First-principles data

ZnMe2 adsorbed on bare anatase TiO2(101), adsorbed as the whole molecule, 0.86 per square nanometre | r²SCAN+rVV10 | min. d(Zn–Ti), adsorbate Zn to surface Ti 3.22 angstrom | maximum change in Zn–C bond length upon adsorption 0.031 angstrom